Formula; Case; Functional; Remark; Energy referenced to the wurtzite polymorph [meV per formula unit]
(Be, Ti) co-doped layered hexagonal AlN with 16.7% Be and 16.7% Ti on the cation sites, layers held flat; zero stress, one Al32Be8Ti8N48 special quasirandom structure (SQS); GGA-PBEsol; not checked against measurements; 104.4